Calculated properties

Compound; Symmetry; System; Theory; Remark; WF [eV]
(100) NbFeNi2 surface; I4/mmm, No. 139; 9.0-Å-thick slab; r²SCAN; doubtful; 4.30
LaScGa2; Fm-3m; (110) surface, 5.0 Å film; DFT-LDA; -; 3.21
(101) SrMg4 surface; I4/m, No. 87; 12.8-Å-thick slab; HSE; -; 3.47
(100) Pd5Ni7 surface; C2/m, No. 12; 11.7-Å-thick slab; r²SCAN; -; 4.72
TiCrAlC; P-6m2; (11-20) surface, 7.3 Å film; r2SCAN+rVV10; doubtful; 3.70
(010) Ni7In3 surface; C2/m, No. 12; 5.7-Å-thick slab; BLYP; -; 3.98
(110) LaYAl2 surface; P4/mmm, No. 123; 15.5-Å-thick slab; GGA-PBEsol; -; 3.04
(001) CrPd5Au6 surface; Immm, No. 71; 17.9-Å-thick slab; GGA-PBEsol; not the ground state; 5.29
Ca2LaAg2Ge2; R-3m; (11-20) surface, 11.4 Å film; r2SCAN+SOC; -; 3.23
(100) Pt2CuZn surface; I4/mmm, No. 139; 7.9-Å-thick slab; SOGGA; -; 5.04
(100) Pd6Au2Ag surface; C2/m, No. 12; 8.4-Å-thick slab; GGA-PBEsol; -; 5.07
(100) ScRu2P2 surface; I4/mmm, No. 139; 7.9-Å-thick slab; DFT-LDA; -; 4.77
(010) Sc6Au5Ga surface; Cmmm, No. 65; 14.3-Å-thick slab; r2SCAN+SOC; -; 3.75
(101) TaRh surface; P4/mmm, No. 123; 18.2-Å-thick slab; r²SCAN; -; 4.42
Ba2Y2Bi2S; I4/mmm; (100) surface, 12.9 Å film; rev-vdW-DF2; -; 2.81
Hf2Nb2Zn; I4/mmm; (110) surface, 4.7 Å film; HSEsol; doubtful; 4.44
(001) Ti2NbIn surface; Cmcm, No. 63; 9.4-Å-thick slab; HSE12s; -; 4.36
NiCu3; -; (001) slab, ~13 Å slab cut parallel to {10-10} of the hexagonal parent structure, with In occupying the outermost Cu sites; HSEsol; -; 4.30
SrCa3Zn2; P4mm; (110) surface, 10.5 Å film; r²SCAN; -; 2.89
(110) WMn2Al surface; Fm-3m, No. 225; 4.1-Å-thick slab; GGA-PBEsol; -; 4.89
CaPd2Sn; -; (100) film, about 8 Å thick (on the ordered crystal's own axes); HSE; -; 3.41
(001) ZrRh8Sb2 surface; Immm, No. 71; 18.2-Å-thick slab; GGA-PBEsol; -; 4.87
(100) Ag8Cu surface; P-1, No. 2; 9.4-Å-thick slab; r²SCAN; -; 4.14
ScZrP2; R-3m; (11-20) surface, 5.5 Å film; r2SCAN+SOC; -; 4.01
Zr4PtAg; P4/mmm; (101) surface, 9.5 Å film; r²SCAN; -; 3.16
(11-20) MgNi4P2 surface; R-3m, No. 166; 5.6-Å-thick slab; DFT-LDA; -; 4.76
CuBi; -; Sb substituting for Bi (11-fold site) in a sheet, 1 in 16; r²SCAN; -; 3.85
(10-10) Ti2Ru3Ga surface; P-3m1, No. 164; 7.4-Å-thick slab; HSE; -; 4.04
(100) Mg6AgAl surface; I4/mmm, No. 139; 6.7-Å-thick slab; HSE; -; 3.58
Ti2Nb3N5; C2/m; (100) surface, 10.2 Å film; HSE; -; 3.12
(110) LiNbIrAl surface; F-43m, No. 216; 10.8-Å-thick slab; vdW-DF-C09; -; 3.39
(110) Y4IrAg3 surface; P4/mmm, No. 123; 12.4-Å-thick slab; MVS; -; 3.41